[ωB97X-D3(BJ)] gaseous Ti(NHtBu)(OMe)3⁻, doublet, anion of: (tert-butylamido)trimethoxotitanium: ∠(O–Ti–O)_max = 117 degrees